We ran PBEsol on HSE06 geometries on a substitutional nitrogen impurity at the oxygen site complexed with a substitutional tantalum impurity at the hafnium site (N_O–Ta_Hf) in HfZrO₄ (HZO) (Pc) (polar orthorhombic phase, Hf and Zr in alternate (001) planes, charge -1, spin 1/2, on the O site with 2 Hf and 2 Zr at a mean 2.19 Å, about C1 symmetry, nucleus: N with 1 Ta at 2.03 Å, 2 Zr at 2.09 to 2.19 Å and 1 Hf at 2.21 Å, part of the defect, 2.03 Å from the atom with the most spin) and found that its isotropic hyperfine parameter A_iso of ¹⁴N is -1.42 MHz, its nitrogen-14 anisotropic hyperfine parameter (A∥ − a)/2 is 0.86 MHz, its ¹⁴N nuclear quadrupole coupling constant is 0.80 MHz and its site spin magnetisation (Voronoi-cell integration) is 0.017 electrons.
When Li on Al's site next to Ti on Al's site in wurtzite AlN (P63mc) (charge -2, spin 1/2, about Cs symmetry, nucleus: N with 3 Al at 1.86 to 1.87 Å and 1 Ti at 2.16 Å, 2.16 Å from the atom with the most spin) is calculated with r²SCAN on HSE06 geometries (remark: in a test radical the isotropic part was over 25% off the all-electron value), the isotropic hyperfine parameter A_iso of ¹⁴N is -1.34 MHz and the nitrogen-14 anisotropic hyperfine parameter (A∥ − a)/2 is 1.02 MHz.
When a substitutional nitrogen impurity at the oxygen site complexed with a substitutional antimony impurity at the tin site (N_O–Sb_Sn) in rutile tin dioxide (charge +1, spin 1/2, about Cs symmetry, nucleus: N with 1 Sb at 2.07 Å and 2 Sn at 2.14 Å, part of the defect and with the most spin) is calculated with r²SCAN on HSE06 geometries (remark: in a test radical the isotropic part was over 25% off the all-electron value), the isotropic hyperfine parameter A_iso of ¹⁴N is 59.2 MHz and the nitrogen-14 anisotropic hyperfine parameter (A∥ − a)/2 is 41.3 MHz.
We ran PBEsol on HSE06 geometries on Mg on B's site next to Mg on B's site in h-BN (P63/mmc) (at the measured lattice, charge -1, spin 1/2, about C1 symmetry, nucleus: N with 3 B at 1.42 to 1.47 Å, 2.45 Å from the atom with the most spin) (remark: this charge is never the stable one) and found that its isotropic hyperfine parameter A_iso of ¹⁴N is 7.37 MHz, its nitrogen-14 anisotropic hyperfine parameter (A∥ − a)/2 is 2.11 MHz, its ¹⁴N nuclear quadrupole coupling constant is 0.39 MHz and its site spin magnetisation (Voronoi-cell integration) is 0.031 electrons.
We ran PBEsol on HSE06 geometries on a substitutional nitrogen impurity at the oxygen site complexed with a substitutional nitrogen impurity at the oxygen site (N_O–N_O) in α-quartz germanium dioxide (charge +1, spin 1/2, about C1 symmetry, nucleus: N with 1 N at 1.35 Å and 2 Ge at 1.92 to 1.96 Å, part of the defect, 1.35 Å from the atom with the most spin) and found that its isotropic hyperfine parameter A_iso of ¹⁴N is 16.4 MHz, its nitrogen-14 anisotropic hyperfine parameter (A∥ − a)/2 is 22.2 MHz, its ¹⁴N nuclear quadrupole coupling constant is 3.24 MHz and its site spin magnetisation (Voronoi-cell integration) is 0.432 electrons.
We ran DD-PBE0 on HSE06 geometries on a substitutional iron impurity at the gallium site complexed with a beryllium interstitial defect (Fe_Ga–Beᵢ) in wurtzite gallium nitride (charge +2, spin 5/2, about Cs symmetry, nucleus: N with 1 Fe at 1.95 Å and 3 Ga at 1.95 to 1.96 Å, 1.95 Å from the atom with the most spin, mean of 2 alike) and found that its isotropic hyperfine parameter A_iso of ¹⁴N is 4.73 MHz, its nitrogen-14 anisotropic hyperfine parameter (A∥ − a)/2 is 1.06 MHz, its ¹⁴N nuclear quadrupole coupling constant is -0.56 MHz and its site spin magnetisation (Voronoi-cell integration) is 0.192 electrons.
When gallium on the arsenic site complexed with a substitutional nitrogen impurity at the arsenic site (Ga_As–N_As) in zinc-blende gallium arsenide (F-43m) (charge 0, spin 1, about Cs symmetry, nucleus: N with 4 Ga at 2.04 to 2.06 Å, part of the defect, 3.96 Å from the atom with the most spin) is calculated with PBEsol on HSE06 geometries (remark: the ground state is unsure), the isotropic hyperfine parameter A_iso of ¹⁴N is -0.44 MHz, the nitrogen-14 anisotropic hyperfine parameter (A∥ − a)/2 is -0.09 MHz, the ¹⁴N nuclear quadrupole coupling constant is -0.51 MHz and the site spin magnetisation (Voronoi-cell integration) is -0.001 electrons.
When a substitutional niobium impurity at the silicon site (Nb_Si) in β-silicon nitride (charge 0, spin 1/2, about Cs symmetry, nucleus: N with 2 Si at 1.71 Å and 1 Nb at 2.02 Å, 2.02 Å from the atom with the most spin) is calculated with PBEsol on HSE06 geometries, the isotropic hyperfine parameter A_iso of ¹⁴N is -1.94 MHz, the nitrogen-14 anisotropic hyperfine parameter (A∥ − a)/2 is 2.54 MHz, the ¹⁴N nuclear quadrupole coupling constant is -1.42 MHz and the site spin magnetisation (Voronoi-cell integration) is 0.060 electrons.
We ran HSE06 hybrid DFT on a substitutional nitrogen impurity at the oxygen site complexed with the yttrium vacancy (N_O–V_Y) in cubic yttrium oxide (Ia-3) (charge -3, spin 1/2, on the Y site with 6 O at a mean 2.28 Å, about C1 symmetry, nucleus: N with 3 Y at 2.22 to 2.31 Å, part of the defect and with the most spin) and found that its isotropic hyperfine parameter A_iso of ¹⁴N is 16.8 MHz, its nitrogen-14 anisotropic hyperfine parameter (A∥ − a)/2 is 35.9 MHz, its ¹⁴N nuclear quadrupole coupling constant is 6.79 MHz, its asymmetry parameter η is 0.14, its site spin magnetisation (Voronoi-cell integration) is 0.906 electrons and its site-projected net spin of s character (PAW sphere) is 0.017 electrons.